Task: estimate the r²SCAN result for PbSb2O6-type CaSb2O6.
Answer: incompressibility 110 GPa

Q: What does r²SCAN give for Ru3Nb5O16 in P1?
A: The magnetic moment is 0.0 Bohr magnetons per atom.